First-principles data

Cl on O's site in amorphous InGaZnO4 (cooled at 3 K/ps), at an O site originally bonded to Ga at 1.85 Å, Zn at 1.96 Å, In at 2.16 Å, In at 2.38 Å; DFT-r2SCAN (remark: a learned potential made the glass; not checked against measurements; one site in one model); transition level below conduction band (+1/-1) -0.91 eV